crystal & space group & case & functional & remark & result \\
\hline
PaPt & Cmcm & - & r2SCAN meta-GGA & the magnetic order is undecided & net magnetization 0.35 μ_B/atom \\
Pb$_6$Bi$_3$Nb$_5$Se$_{19}$ & Amm2 & - & r²SCAN+rVV10 & - & formation energy per atom -0.78 eV/atom \\
SrLaSnSbO$_7$ & Imma & - & r2SCAN meta-GGA & - & net magnetization 0.00 μ_B/atom \\
ordered K$_{0.5}$Na$_{0.5}$LaVO$_4$ & P2$_1$/m & (111)-oriented surface & r2SCAN meta-GGA & perhaps lowered by a distortion & specific surface energy 0.66 J m⁻² \\